Calculated properties

At the DFT (PBEsol) level, CaLu2Au3 (space group P4/mmm, #123) shows an elastic constant C33 of 124.2 GPa, an elastic constant C44 of 32.37 GPa, a Drude plasma energy (mean over directions) of 5.374 eV, a Drude plasma energy (in the basal plane) of 5.851 eV, a Drude plasma energy (along c) of 4.264 eV and a resistivity times mean free path, ρλ (mean over directions) of 12.24 10⁻¹⁶ Ω m².